Calculated properties

With HISS, we obtain for a dangling bond on an As atom bonded to two Ga and one As, near the interface of Al2O3 deposited on the As-terminated GaAs(001) surface (1.6 Å into the GaAs from interface 2, the lower As-terminated (001) face of GaAs against Al2O3, total charge 0, reaction: As-H + H′2 → As-H′ + HH′) (remark: one path at one site in one model; an end point may not be fully relaxed; more than one step, with one saddle converged; not checked against measurements) a transition-state energy relative to the isolated neutral passivated site and gas-phase H2 of 1.23 eV.
With HSE, we obtain for an O dangling bond (backed by one Si) near the interface of SiO2 on Si0.5Ge0.5(001) strained to Si (5.3 Å into the amorphous SiO2 from interface 1, total charge 0, reaction: O-H + H′2 → O-H′ + HH′) (remark: one path at one site in one model; this method missed its lab check) a transition-state energy relative to the isolated neutral passivated site and gas-phase H2 of 2.97 eV.